Computed values

Calculations on an O atom (neighbours Ga at 1.86 Å (which has 4 O), Zn at 2.04 Å (4 O), Zn at 2.12 Å (4 O), In at 2.34 Å (6 O)) in amorphous InGaZnO4 of low density (4.75 g/cm³) (defect-free, quenched sample 8, 1 eV broadening, energy scale calibrated to ZnO's measured peak) with r²SCAN with a full core hole (remark: not checked against measurements; a learned potential made the glass) yield an absolute height of the 1st of 3 peaks in the oxygen K-edge absorption spectrum of 0.77 Mb, an O K-edge absorption cross section at the 2nd of 3 peaks of 1.21 Mb and a maximum cross-section of the 3rd of 3 peaks in the O K-edge absorption spectrum of 0.48 Mb.